First-principles data

When a layer of atomic H on the (111) facet of Pd (15.1 H atoms per nm²) is calculated with rev-vdW-DF2 (remark: this method missed its lab check on pure metals), the mean adsorption energy per H atom (H taken from gaseous ½ H2, negative if exothermic) is -0.51 eV.